Calculated properties

crystal  case  method  remark  average initial-state In 1s binding energy shift of the 8 atoms coordinated by 5 O, relative to the average over all In atoms [eV]  average initial-state In 1s binding energy shift of the 16 atoms coordinated by 6 O, relative to the average over all In atoms [eV]
a-InGaZnO (In:Ga:Zn = 2:3:1)  24 In atoms, quenched structure 5, no defects  r²SCAN  not checked against measurements; a learned potential made the glass  0.06  -0.03